Calculated properties

## beta-tin-type InSb (I-4m2), Sn substituting for Sb, under -0.8% of biaxial strain in the (001) plane, 6.25% Sn
DFT-PBEsol results
length of lattice vector a: 5.763 Å
cell parameter along the c axis: 3.199 Å
average of the 6 shortest interatomic distances from the doping site: 3.049 Å
ΔV/V (per-atom volumes): 0.669 %

## tetragonal Sc4YN5 (I4/m, no. 87)
DFT-PBE results
remark: doubtful: it includes the strain energy of another functional's geometry
formation energy from the elements: -1.90 eV/atom

## orthorhombic ordered Ge0.5Si0.5O2 (Pmn21, no. 31)
DFT-PBEsol results
length of lattice vector a: 2.795 Å
b-axis length: 8.673 Å
cell parameter along the c axis: 4.312 Å
ρ: 5.234 g/cm^3
mean nearest-neighbour distance: 1.821 Å
average distance between Ge and its 6 nearest neighbours: 1.884 Å

## trigonal Pt2KCs3C4 (P3m1, no. 156)
DFT-r2SCAN results
remark: doubtful
harmonic average of the effective mass of holes over crystal directions: 0.388 m_e

## rhombohedral AlScO3 (R3c, no. 161), (11-20)-oriented surface, 5.1 Å thick
r2SCAN0 results
valence band maximum below the vacuum level: 8.12 eV

## hexagonal diamond Sn (P63/mmc, no. 194), (0001)-oriented surface, H-terminated 7.6 Å slab
DFT-PBEsol results
surface formation energy with respect to the bulk and H2 molecules: 0.368 J m-2

## M-TaYO4 (C2/c, no. 15), (010)-oriented surface, 5.5 Å thick
BLYP results
remark: doubtful: it includes the strain energy of another functional's geometry
surface energy: 1.08 J m-2

## monoclinic Al9Nb2Ti (C2/m, no. 12)
SevenNet-0 (machine-learned potential) results
formation energy from the elements: -0.41 eV/atom

## TaW2CN2 (Amm2)
DFT-PBE results
Debye temperature derived from elastic moduli: 586.3 K

## D023 Al3Zr, (100)-oriented surface, 6.0 Å thick
EAM (force field) results
surface energy: 1.03 J m-2

## tetragonal Cu2Pt (I4/mmm, no. 139)
MACE-MPA-0 (machine-learned potential) results
remark: doubtful: it relaxed to a cell whose proportions differ from the given one's by over 8%
formation energy from the elements: -0.11 eV/atom

## tetragonal LiF (I4/mmm, no. 139), neutral H at an interstitial site (H_i), 32-atom simulation cell, +0.5% equibiaxial strain parallel to (001)
PBE0@PBE results
calculated ε(lowest unoccupied) − ε(highest occupied): 4.992 eV
net spin magnetization integrated over the cell: 1 μ_B
largest local spin magnetic moment μ_spin: 0.242 μ_B